Computed values

Hf₂TiSnS₈ (space group C2/m, no. 12), freestanding sheet, 2-layer stack / r2SCAN+D3(BJ) / theoretical smallest direct gap: 0.941 eV
Cs₂RbK₂CuSb₂ (space group R3̄m, no. 166), point defect Sr_Rb, site fraction 1/4 / r2SCAN / lattice constant a: 6.259 Å / lattice constant c: 28.44 Å / change in volume per atom: 2.143 %
B20 PtAl / optB86b-vdW / density of states within about 0.4 eV of the Fermi level: 0.242 states/eV per atom
Ti₆AsPO (space group Cm, no. 8) / PBEsol / density of states within about 0.4 eV of the Fermi level: 0.683 states/eV per atom / shear modulus (Hill average): 89.65 GPa / Young's modulus (Hill average): 228.2 GPa / highest zone-centre vibration of the computed cell: 494.3 cm⁻¹ / energy of mixing from Ti6As2O and Ti6P2O in the C2/m structure: 1.233 meV/atom / Poisson's ratio (Hill average): 0.273
K₂Li₂ZrTe₄ (space group C2, no. 5), point defect Sb_Zr, site fraction 1/4 / MACE-MPA-0 (machine-learned potential) / substitution energy: 2.69 eV
Rh₅Zn (space group P4/mmm, no. 123), (101)-oriented surface, 7.8 Å thin film / HSE06 / theoretical band gap: 0.00 eV
Y₂AuIn₈ (space group Cmmm, no. 65), point defect Y_In⁰ (site 3 of 3), 33 atoms per supercell, pure elements as reference / SG4 (remark: doubtful: it includes the strain energy of another functional's geometry) / formation energy: -0.45 eV
Na₂TlBiI₆ (space group R3, no. 146), point defect V_Na⁰ (site 2 of 2), periodic cell with 30 atoms / r2SCAN (remark: doubtful: the moment doesn't fit the electron count, so bands are partly filled on this k-mesh) / theoretical widest gap near the Fermi level: 2.183 eV / theoretical gap between filled and empty levels: 0.000 eV